First-principles data

Q: What does GFN1-xTB (tight binding) give for ordered InP0.6As0.4 (C2)?
A: The bulk elastic modulus is 61 GPa.

Task: estimate the r2SCAN+D3(BJ) result for ordered Hf0.5Zr0.5S1.75Se0.25 (P3m1) (+2% axial strain in the [0001] direction).
Answer: orientationally averaged effective hole mass (harmonic average) 0.332 m₀, energy difference ΔE with respect to the unstrained lattice 0.798 meV per atom and σ (uniaxial, tension positive) 0.638 GPa

Q: What does MS-B86bl give for PbMoO2 (P3m1)?
A: The average DOS within approximately ±0.2 eV of the Fermi level is 0.445 states/eV per atom and the average Fermi velocity is 5.184 10⁵ m/s.

Q: What does DFT (LDA) give for InRhZrMg (F-43m)?
A: The lowest q = 0 optical phonon frequency ν_opt (minus sign if imaginary) is 156.6 1/cm.